First-principles data

formula, case, method, remark, NQCC C_Q for ¹⁷O [MHz], electric field gradient asymmetry parameter
underdense amorphous InGaZnO4 of density 5.24 g/cm³, "O atom (bonded to 1 In, 1 Ga and 1 Zn at 1.84 to 2.05 Å), pristine, quenched model 6", r²SCAN, such values missed their lab check; a learned potential made the glass, 4.48, 0.16